Simulation summary

We ran r²SCAN+rVV10 on TiPtTe$_{4}$ (P2/m, #10) (at 6 gigapascals) and found that its DOS near E$_{F}$ (about ±0.2 eV) is 0.525 states/eV per atom.
When Mg$_{3}$Sc$_{4}$Al (P4/mmm, #123) is calculated with rVV10, the DOS near E$_{F}$ (about ±0.2 eV) is 0.974 states/eV per atom.
When La$_{2}$Pd$_{2}$Au$_{3}$ (C2/m, #12) ((010)-plane biaxial strain: +0.75%) is calculated with r2SCAN meta-GGA, the DOS near E$_{F}$ (about ±0.2 eV) is 0.413 states/eV per atom, the strain energy is 0.658 meV atom⁻¹ and the average in-plane stress (tensile positive) is 0.659 GPa.
We ran r2SCAN meta-GGA on CoVO$_{4}$ (Cmmm, #65) (remark: doubtful) and found that its DOS near E$_{F}$ (about ±0.2 eV) is 0.359 states/eV per atom.